Gallium-site calcium next to oxygen-site nitrogen in beta-gallium oxide (space group C2/m) (charge +3, spin 1/2, on the O site with 3 Ga at a mean 1.91 Å and the Ga site with 6 O at a mean 2.00 Å, about C1 symmetry, nucleus: Ga with 4 O at 1.78 to 2.02 Å, 2.76 Å from the atom with the most spin) was studied in DD-PBE0 on HSE06 geometries, where its nuclear quadrupole coupling constant (NQCC) of gallium-69 equals 60.6 MHz and its Voronoi spin population of the atom equals 0.009 electrons.
Gallium-site cadmium in alpha-gallium nitride (charge 0, spin 1/2, about Cs symmetry, nucleus: Ga with 4 N at 1.94 to 1.95 Å, 3.52 Å from the atom with the most spin) was studied in r2SCAN on HSE06 geometries, where its nuclear quadrupole coupling constant (NQCC) of gallium-69 equals -0.96 MHz and its Voronoi spin population of the atom equals -0.002 electrons.
Ga on Al's site next to Hf on Al's site in θ-Al2O3 (space group C2/m) (charge 0, spin 1/2, on the Al site with 4 O at a mean 1.77 Å and the Al site with 6 O at a mean 1.93 Å, about C1 symmetry, nucleus: Ga with 4 O at 1.86 to 1.87 Å, part of the defect, 2.93 Å from the atom with the most spin) was studied in DD-PBE0 on HSE06 geometries (remark: this charge is never the stable one), where its nuclear quadrupole coupling constant (NQCC) of gallium-69 equals 15.7 MHz and its Voronoi spin population of the atom equals 0.165 electrons.